DFT results

We ran DFT (PBEsol) on cubic pyrochlore calcium pyrotantalate and found that its calculated maximum bandgap in the neighbourhood of the Fermi energy is 2.417 eV and its calculated gap between the highest occupied and lowest unoccupied levels is 2.417 eV.